First-principles data

Crystal & Space group & Case & Functional & Remark & Result \\
\hline
stannite-type CdCu$_{2}$SiTe$_{4}$ & - & substitutional W impurity at the Cd site, 1 out of 4 & DFT (r2SCAN) & doubtful: the moment doesn't fit the electron count, so bands are partly filled on this k-mesh & net spin moment of the cell 1.852 μB; largest spin moment on one atom 1.068 μB \\
AlGa$_{2}$N$_{3}$ & P-4m2, No. 115 & neutral Ga-site vacancy (site 2 of 3), 48-atom simulation cell, with respect to the elemental phases & PET-OMat-S+D3(BJ) (machine-learned potential) & - & formation energy 7.27 eV \\
Hf$_{3}$Sc$_{2}$N$_{4}$ & P-3m1, No. 164 & - & DFT (PBEsol) & - & density of states within about 0.2 eV of the Fermi level 0.348 states/eV per atom; shear modulus (Hill average) 117.9 GPa; Young's modulus (Hill average) 298.1 GPa; elastic constant C11 421.5 GPa; elastic constant C12 99.05 GPa; elastic constant C13 112.3 GPa \\
tetragonal AlPt$_{3}$ & P4/mbm, No. 127 & substitutional Ca impurity at the Pt site (site 3 of 3), 1 out of 24 & DFT (r2SCAN) & doubtful: a label or description may not fit the structure that was computed & lattice constant a 5.494 Å; lattice constant c 7.972 Å; change in volume per atom 1.988 % \\
Hf$_{4}$C$_{3}$S & P6$_{3}$/mmc, No. 194 & neutral C antisite on the S site, 48-atom simulation cell, with respect to the elemental phases & r2SCAN+SOC & doubtful: it includes the strain energy of another functional's geometry & formation energy 2.39 eV \\
(010) ordered K$_{0.5}$Na$_{0.5}$C surface & Pnma, No. 62 & thickness t = 5.4 Å & DFT (r2SCAN) & - & surface energy 0.42 J/m² \\
MoSnIn$_{2}$O$_{8}$ & Cmmm, No. 65 & neutral Mo antisite on the In site, cell size N$_{atoms}$ = 24 & DSH & - & calculated gap between filled and empty levels 2.198 eV; net spin moment of the cell 1 μB; largest spin moment on one atom 0.927 μB \\
MnYC$_{2}$ & P6$_{3}$/mmc, No. 194 & substitutional Ge impurity at the C site, 1 out of 16 & DFT (PBEsol) & - & density of states within about 0.4 eV of the Fermi level 0.519 states/eV per atom; spin polarisation near the Fermi level 10.25 %; net spin moment of the cell 13.62 μB; largest spin moment on one atom 2.132 μB \\
In$_{3}$Ti$_{2}$Hf$_{3}$ & P6$_{3}$/mcm, No. 193 & neutral Hf antisite on the Ti site, 32-atom simulation cell, with respect to the elemental phases & DFT (PBEsol) & - & formation energy 0.16 eV \\
CrAlSe3 & Cmc21 & sheet, 1 layer & MVS & - & largest spin moment on one atom 3.244 μB \\
ordered SnS$_{0.5}$Se$_{1.5}$ & Cm, No. 8 & - & PET-OMAD-S (machine-learned potential) & doubtful: it includes the strain energy of another functional's geometry & formation energy -0.36 eV per atom \\
(100) Mo$_{2}$Nb$_{6}$Ta surface & C2/m, No. 12 & thickness t = 19.5 Å & DFT (r2SCAN) & - & mean distance to the nearest neighbour 2.737 Å; distance between the film's outermost nuclei 18.00 Å; shortest distance between two atoms 2.614 Å \\
LiNaCO$_{3}$ & P-62m, No. 189 & substitutional N impurity at the O site (5-fold site), 1 out of 18 & hybrid DFT (HSE06) & - & substitution energy 4.51 eV \\
(100) AuKSe surface & Cmcm, No. 63 & thickness t = 9.7 Å & DFT (PBEsol) & - & surface energy 0.19 J/m² \\
LaIn3Bi2 & C2/c & - & WC & - & calculated band gap 0.00 eV \\
AlAu$_{2}$Sr$_{2}$ & C2/m, No. 12 & neutral Al antisite on the Au site (9-fold site), cell size N$_{atoms}$ = 30 & DFT (r2SCAN) & - & mean outward shift of the defect site's first shell of neighbours -0.125 Å; largest shift of a host atom 0.213 Å \\
(111) Pd$_{6}$BBi$_{2}$ surface & Fm-3m, No. 225 & thickness t = 19.3 Å & PET-OMAD-S (machine-learned potential) & - & surface energy 0.77 J/m² \\
TiNiAl5 & P4/mmm & - & DFT (PBEsol) & - & volume 15.1 Å³ per atom \\
HfMo2Ga2 & P4/mbm & - & DFT (PBEsol) & - & lowest optical phonon at the zone centre (negative if imaginary) 56.65 cm⁻¹ \\
TaSr$_{3}$LiO$_{6}$ & R-3c, No. 167 & neutral Li-site vacancy, cell size N$_{atoms}$ = 44 & hybrid DFT (HSE06) & - & calculated widest gap near the Fermi level 5.275 eV; calculated gap between filled and empty levels 0.000 eV; net spin moment of the cell 1 μB; largest spin moment on one atom 0.144 μB \\
(010) NbW$_{2}$TiO$_{8}$ surface & Cmm2, No. 35 & thickness t = 10.3 Å & hybrid DFT (HSE06) & - & work function 3.95 eV \\
In$_{5}$N$_{2}$PAs$_{2}$ & Imm2, No. 44 & neutral In-site vacancy (next to 2 As and 2 P), 30-atom simulation cell, with respect to the elemental phases & hybrid DFT (HSE06) & doubtful: it includes the strain energy of another functional's geometry & formation energy 3.98 eV \\
ZnRuSrP & P4/nmm, No. 129 & neutral Zn-site vacancy, cell size N$_{atoms}$ = 32 & r2SCAN+rVV10 & - & density of states within about 0.4 eV of the Fermi level 0.443 states/eV per atom \\
SrAuP & Cmc21 & (010) surface, 11.5 Å film & hybrid DFT (HSE06) & - & ionization energy 4.27 eV \\
(11-20) Zr$_{2}$HfSiC$_{4}$ surface & P3m1, No. 156 & thickness t = 5.2 Å & DFT (r2SCAN) & - & surface energy 1.74 J/m² \\
(11-20) Cu$_{2}$NiCo$_{3}$ surface & P-6m2, No. 187 & thickness t = 6.2 Å & HISS & - & calculated band gap 0.00 eV \\
InGa4NAs4 & Cm & (010) surface, 3.9 Å film & HISS+SOC & doubtful: it includes the strain energy of another functional's geometry & surface energy 0.42 J/m² \\
Na2CuAs & Cmcm & neutral Cu vacancy, 32-atom cell & DFT (LDA) & doubtful & net spin moment of the cell 0.193 μB; largest spin moment on one atom 0.058 μB \\
Y6Al2C & Fm-3m & - & DFT (r2SCAN) & - & volume 25.4 Å³ per atom \\
SnVHf$_{2}$Se$_{8}$ & P2/m, No. 10 & freestanding sheet, N = 2 layers & r2SCAN+rVV10 & not the ground state & electron affinity 5.83 eV \\
MoWTaP$_{3}$ & P-6m2, No. 187 & substitutional Ag impurity at the Mo site, 1 out of 6 & rev-vdW-DF2 & - & density of states within about 0.4 eV of the Fermi level 0.411 states/eV per atom \\
NbHf$_{4}$C$_{5}$ & I4/m, No. 87 & substitutional W impurity at the Nb site, 1 out of 4 & r2SCAN+SOC & - & density of states within about 0.4 eV of the Fermi level 0.219 states/eV per atom \\